## orthorhombic Ti2TaAl3 (Cmmm)
PET-OMat-S (machine-learned potential) results
mean atomic volume: 16.4 Å3/atom